First-principles data

Task: estimate the PBE+U result for Sr2YCr3O8 (space group P4/mmm, tetragonal).
Answer: largest spin moment on one atom 2.840 μB